DFT results

With optB88-vdW//rev-vdW-DF2, we obtain for the reaction cyclo[C(CH3)(SiH)CHCHCHCH]* → cyclo[C(CH3)(Si)CHCHCHCH]* + H* on Si-terminated HfSi(210) (axes b < c < a) (remark: not checked against measurements) a reaction energy (each species adsorbed separately) of 0.34 eV.
With RPBE//rev-vdW-DF2, we obtain for the reaction CHNC* → CH* + CN* on Co/Si-terminated CoSi2(110) (remark: not checked against measurements) a reaction energy (each species adsorbed separately) of -0.18 eV.
With r2SCAN+rVV10, we obtain for the reaction I* + H* → HI(g) (recombinative desorption) at two neighbouring top atoms (Ge-I and Sn-H) on otherwise H-covered Ge(111) (1.25 nm² cell) (remark: not checked against measurements) a reaction energy (to the separated products) of 2.30 eV.
Calculations on the reaction SiH3CH3* → CH3* + SiH3* on Si-terminated C54-TiSi2(111) precovered with 4.4 CH3CH(CH3)O per nm² (1.36 nm² cell) with r2SCAN+rVV10//rev-vdW-DF2 (remark: not checked against measurements; the surface itself rearranges; the layer rearranges into a lower form than its reference; an adsorbed state may be short-lived; the layer rearranges into a higher form than its reference, and a lower one may exist; the layer has a lower arrangement that the search missed; the search may have missed a lower arrangement of the layer) yield a reaction energy (each species adsorbed separately) of 0.82 eV.
With r2SCAN on r2SCAN+rVV10 geometries, we obtain for the reaction Si-O + HCl → Si-Cl + H-O of one molecule with one Si-O bond in amorphous La2Si2O7 network (at one 1.63 Å bond picked for a low product, with the attacked Si bonded to 4 O, and the leaving O to 1 Si and 3 La at angles of 86°, 89° and 155° to the bond) (remark: the same calculation in r2SCAN+rVV10 missed its lab check on reaction energies; a learned potential made the glass; other bonds change too; the search is unsure in glasses with a metal; the molecule falls apart with no barrier; includes a lasting rearrangement of the glass) a reaction energy (from the free gas and the empty glass, negative if favourable) of 0.29 eV.
Calculations on the etch step SOCl2(g) → Cl (on 1 Cu) + SOCl (on 3 Cu), with the surface's Cu-Cu and Cu-Cu formed, and Cu-Cu, Cu-Cu, Cu-Cu and Cu-Cu parted (SOCl2 breaking its S-Cl bond) on Cu2O(111) (clean surface) (periodic slab with a lateral area of 1.24 nm²) with RPBE//r2SCAN+rVV10 (remark: not checked against measurements; the surface is metastable, as it has a lower form) yield a reaction energy (from the separated reactants to the product) of -0.81 eV.
Calculations on the reaction RhCp(CO)* → Rh(Cp)* + CO* on Rh(100) with rev-vdW-DF2 (remark: this method puts whole depositions too far uphill; a ligand is bound by another atom than usual; an adsorbate's ring lies on the surface, and has nearly left its metal) yield a reaction energy (each species adsorbed separately) of 0.03 eV.
With rev-vdW-DF2 on r2SCAN+rVV10 geometries, we obtain for the reaction Sn-O + H2 → Sn-H + H-O of one molecule with one Sn-O bond in amorphous ZnSnO3 network (single 1.96 Å bond chosen for low E_TS, 5 O around the attacked Sn, 2 Zn and 1 Sn around the leaving O, whose other bonds make 104° and 124° with this one) (remark: the same calculation in r2SCAN+rVV10 missed its lab check on reaction energies; a learned potential made the glass; the search is unsure in glasses with a metal; reducing the cations instead may be far more favourable; the attacked bond doesn't fully break; the energy may include a settling of the glass) a reaction energy (from the free gas and the empty glass, negative if favourable) of 0.37 eV.
With rev-vdW-DF2, we obtain for the reaction NiCpN* → NiN* + (Cp)* on Al-terminated NiAl(100) (remark: this method puts whole depositions too far uphill) a reaction energy (each species adsorbed separately) of -0.25 eV.
Calculations on the reaction CH2OH* → CHOH* + H* on Al/Ru-terminated RuAl(110) with rev-vdW-DF2 (remark: not checked against measurements) yield a reaction energy (each species adsorbed separately) of -0.58 eV.
With rev-vdW-DF2, we obtain for the reaction Ni(tmeda)Cl2* → Ni(tmeda)Cl* + Cl* on Ni/Si-terminated NiSi(010) (axes b < a < c) (tmeda: tetramethylethylenediamine) (remark: this method puts whole depositions too far uphill) a reaction energy (each species adsorbed separately) of -0.71 eV.
Calculations on the dissociation of adsorbed Hf(N(CH3)2)3(Cp) into adsorbed Hf(N(CH3)2)3 and adsorbed Cp on Hf/N-terminated HfN(100) with r2SCAN+rVV10//rev-vdW-DF2 (remark: this method puts whole depositions too far uphill) yield a reaction energy (each species adsorbed separately) of -1.03 eV.
With rev-vdW-DF2//r2SCAN+rVV10, we obtain for the etch step (*Br)(*P)InBr2 → the surface without it + InBr3(g) (InBr3 leaving; once the site has reacted with 3 Br2) on unpassivated InP(110) surface (lateral cell area of 1.47 nm²) (remark: not checked against measurements; it's only for a move to another site) a reaction energy (to the adsorbed products, before desorption) of -0.39 eV.
Calculations on the dissociation step *Pt(CH3)2(CO)2 → *Pt(CH3)(CO)2 + *CH3 on the (111) facet of Pt with rev-vdW-DF2 (remark: this method puts whole depositions too far uphill; a ligand is bound by another atom than usual) yield a reaction energy (each species adsorbed separately) of -0.27 eV.
With r2SCAN+rVV10, we obtain for the reaction PHC(CH3)3* → PC(CH3)3* + H* (decomposition of an adsorbed fragment; the group's H moves to a surface Ge atom that is three or more bonds from its site, and its P atom bonds to a surface Ge atom that is two bonds from its site) at the two atoms of one dimer (Ge-PHC(CH3)3 and Ge-H) on otherwise clean Ge(001)-2×1 (2.56 nm² cell) (remark: not checked against measurements) a reaction energy of 0.21 eV and a reaction energy (to the product, at the best site found) of 0.08 eV.
Calculations on the surface reaction H2O* → OH* + H* over Mo(321) in the presence of 1.8 adsorbed acac groups per nm² (1.67 nm² cell, acac: acetylacetonate) with optB88-vdW//rev-vdW-DF2 (remark: not checked against measurements; the layer has a lower arrangement that the search missed) yield a reaction energy (each species adsorbed separately) of -1.85 eV.